DFT results

Within DFT-PBEsol, Bi₂Ba₅OTe (P4/mmm) is found to have an average electron effective mass of 0.16 m₀. Within rVV10, C20H28Br2O4 (P21/c) (at 4 GPa) (remark: doubtful) is found to have an average electron effective mass of 4.79 m₀. Within r²SCAN+rVV10, PtHfS₃Te (P3m1) is found to have an average electron effective mass of 0.64 m₀. Within EV93, Al2Si2O7 (P21/m) is found to have an average electron effective mass of 0.45 m₀.